{"compound": "Sr3Rh2Si3O12", "space_group": "Ia-3d", "method": "DFT (r2SCAN)", "theoretical density [g/cc]": 5.20, "signed distance to the hull of all other phases (positive above) [meV/atom]": 61, "cohesive energy Ec [eV atom⁻¹]": 5.83}
{"compound": "Rb3WO3F3", "space_group": "R3", "method": "r2SCAN+rVV10", "theoretical density [g/cc]": 4.88, "cohesive energy Ec [eV atom⁻¹]": 4.98}